Calculated properties

Formula, Symmetry, Theory, ΔE_f [eV atom⁻¹]
Y2CoRhC, #123, r2SCAN, -0.47
CaLaAl, #166, r2SCAN, -0.27